First-principles data

LAK + Landauer transport run on CsCl-type RhAl(110) / 14.3 O atoms nm⁻² / CsCl-type RhAl(110), layers listed bottom to top, close-packed directions aligned (remark: the same calculation in r2SCAN missed its lab check on sharp joins of pure metals; an idealized interface) finished: area-specific resistance = 8.47 fΩ m², 1 − T̄ (T̄ = mean electron transmission probability) = 77.3 %, area-normalised Landauer conductance, G/A = 0.09133 ×10¹⁵ S/m²
PBEsol + Landauer transport run on the bcc W(110) / 7 atomic planes of N-terminated rock-salt TiN(111) / hcp Ru(0001) junction, listed from the bottom up, matched at 10:9:12 surface cells, strained by up to 3.1%, each crystal's close-packed rows turned from the last one's by 0° then 29° (remark: the same calculation in r2SCAN missed its lab check on sharp joins of pure metals; an idealized interface) finished: area-specific resistance = 2.42 fΩ m², electron reflection coefficient R (mean), bottom W side incidence = 64.9 %, average electron reflection coefficient, incident from the top Ru = 82.1 %, area-normalised Landauer conductance, G/A = 0.3037 ×10¹⁵ S/m²